Calculated properties

B2GP-PLYP-D3(BJ)//ωB97X-D3(BJ) run on gaseous Zr(SH)⁺, triplet, cation of: (sulfanyl)zirconium (remark: the singlet is spin-contaminated, so the true gap is probably about twice this) finished: E(singlet) − E(triplet) = 0.21 eV
r2SCAN meta-GGA run on Mg solute atom at the [001] symmetric tilt Σ5 (210) grain boundary in face-centred cubic Cu, substitutional at a Cu site 1.7 Å from the GB plane, one solute per 0.86 nm² (remark: this method missed its lab check) finished: dopant or impurity segregation energy, bulk Cu substitutional site as zero (negative if trapped) = -0.48 eV
r2SCAN on r2SCAN+rVV10 geometries run on bare Rh(111), C atom (bonded to O and Co, and to Rh of the surface; one of 2 alike) of intact adsorbed dicobalt hexacarbonyl tert-butylacetylene, coverage 1.01 per nm² (remark: at best metastable, as a reacted form is lower) finished: C Bader charge (ground state) = 0.77 e, Bader charge on core-ionised C, counting the hole's positive charge = 0.07 e, increase in the adsorbate's Bader electron population with the core hole (an overestimate of the charge transfer) = 1.07
HSE06 on r2SCAN+rVV10 geometries run on Pca2₁ HfO2 with 3.12% Ca on cation sites, compensated by vacancies on 1.56% of O sites, fully relaxed, one Hf31CaO63 SQS, uniform switching through the tetragonal P4_2/nmc structure finished: calculated band-gap energy (at the transition state) = 5.75 eV
r2SCAN meta-GGA run on amorphous In-Zn oxide (In:Zn = 1:3), In atom (neighbours O at 2.09, 2.13, 2.14, 2.16 and 2.17 Å; nearest metal Zn at 3.05 Å; 5.27 Å from the defect) at an O vacancy (charge +1; the missing O was bonded to 2 In and 2 Zn; nearest metals In at 1.8 Å, Zn at 2.3 Å, In at 2.6 Å, Zn at 3.2 Å and Zn at 3.3 Å) (remark: a learned potential made the glass; it may ionize in a larger cell; this form is never the stable one in HSE06) finished: spin-up minus spin-down s-electron count in the atomic PAW sphere = 0.002 electrons, p-electron spin moment of the atom within its PAW sphere = 0.002 electrons, d component of the site-projected spin magnetisation (PAW sphere) = 0.000 electrons
optB88-vdW//rev-vdW-DF2 run on reaction Ti(CH3CH(CH3)OH)(CH3CH(CH3)O)2(NH2)* → Ti(CH3CH(CH3)O)2(NH2)* + CH3CH(CH3)OH* on N/Ti-terminated TiN(100) (remark: this method puts whole depositions too far uphill) finished: energy of reaction with all species adsorbed separately = 0.45 eV
r2SCAN meta-GGA run on amorphous In-Ga-Zn oxide (In:Ga:Zn = 5:1:6), O atom (bonded to 2 In and 2 Zn; 3.59 Å from the defect) at interstitial H (charge +1; as a hydroxyl; nearest metals Zn at 2.4 Å, Zn at 2.6 Å, In at 2.7 Å, In at 2.9 Å and Zn at 3.0 Å) (remark: not checked against measurements; a learned potential made the glass; without the cell's charged background, about 0.2 eV higher per unit of positive charge; with the core hole its sign may differ) finished: O 1s binding energy shift in the initial-state approximation, relative to the O mean in the pristine film = -0.14 eV, initial-state O 1s core-level shift (CLS) from the same atom's binding energy in the pristine structure = 0.10 eV
RPBE ΔSCF on r2SCAN+rVV10 geometries run on Ru(0001), with a quarter layer of O in hcp hollows (2×2), F atom (bonded to Si, and to Ru of the surface) of intact adsorbed SiMe3F, coverage 0.99 per nm² (remark: its lab check passed, but had no case like this) finished: fluorine 1s electron binding energy below the Fermi level after calibration against a single experimental peak = 686.04 eV
HSE06 (relaxed in HSE06) run on interstitial H in a non-crystalline In-Ga-Zn mixed oxide (In:Ga:Zn = 1:3:2 by moles of metal), independent structural model 1 with 168 atoms (remark: a learned potential made the glass; not checked against measurements; the RPA puts such levels lower in energy) finished: position of the (+1/-1) defect level below the bottom of the conduction band (energetically most favourable site for each charge, hydride centres only at -1) = -0.54 eV, CTL (+1/-1) depth from the CBM, most stable site at each charge = -0.33 eV
B2GP-PLYP-D3(BJ)//ωB97X-D3(BJ) run on gas-phase dissociation RhCp(py) → Rh(py) + Cp, py: pyridine (remark: not checked against measurements) finished: bond dissociation energy at 0 K = 4.19 eV
DFT-LDA run on antipolar orthorhombic (Pbca) ZrO2 with Pb on 3.12% of the cation sites and compensating vacancies on 1.56% of the O sites, stress-free, one quasi-random Zr31PbO63 cell (remark: not checked against measurements) finished: shortest edge length of the pseudo-cubic unit cell = 4.980 Å, length of the middle pseudocubic axis = 5.051 Å, length of the longest pseudocubic cell edge = 5.225 Å
RPBE//r2SCAN+rVV10 run on Si(111) with one H on every top Si atom after H→F exchange of 2.6 per nm², removal of one surface atom as SiF2(g), lateral cell area of 1.15 nm² (remark: not checked against measurements; an upper bound) finished: removal energy at the easiest site found, with any ligands taken from the surface = 5.00 eV